When zinc aluminate spinel (Fd-3m, #227) is calculated with DFT-r2SCAN, the STH level depth is 1.00 eV and the self-trapping energy EST of a hole is 0.222 eV. We ran DFT-r2SCAN on the (001) surface plane of MgAgAl (Amm2, #38) and found that its surface energy per unit area is 0.9 J m⁻². We ran r²SCAN+rVV10 on PbNb6Te8 (P-3, #147) (remark: with most of the surface rearranged) and found that its elongation of the crystal's equilibrium form is 1.15, its equilibrium morphology flatness is 1, its relative area of the most exposed facet family in the Wulff construction is 44 %, its area-weighted mean surface energy from the Wulff construction is 0.81 J m⁻², its formation energy ΔEf for a 5 nm crystallite is -0.350 eV atom⁻¹ and its sphericity of the Wulff shape is 0.93. When BaSrGdBiO6 (P2_1, #4) is calculated with r²SCAN+rVV10, the rigidity modulus is 64 GPa and the E is 164 GPa. When the (210) surface plane of YPtZn (Pnma, #62) is calculated with RPBE (remark: on (210), next to Pt and Y), the final-state energy EFS for CH4 dissociation (adjacent fragments, RPBE) is 0.72 eV. When the (011) surface of TiV2C (Cmcm) is calculated with DFT-r2SCAN, the surface energy per unit area is 2.8 J m⁻². When KNaCdO2 (C2/m) is calculated with DFT-r2SCAN, the density ρ is 4.04 g/cm3, the decomposition energy (negative if stable) is 22 meV atom⁻¹ and the cohesive energy of the solid is 3.04 eV atom⁻¹. When Bi3WO7 (C2, #5) is calculated with DFT-r2SCAN, the volume is 15 Å³ per atom.